DFT results

compound, symmetry, system, method, remark, result
Nb15In, Pm-3m, "neutral Nb vacancy (site 4 of 4), 32-atom cell, In-rich", optB88-vdW, doubtful: it includes the strain energy of another functional's geometry, E_f 2.52 eV
Al5Co3Ni2, P4/mmm, -, DFT-r2SCAN, -, lattice parameter a 2.819 Å; length of lattice vector c 14.41 Å; theoretical density 6.222 g/cm3; average nearest-neighbor distance ⟨d_NN⟩ 2.455 Å; minimum distance between any two atoms 2.444 Å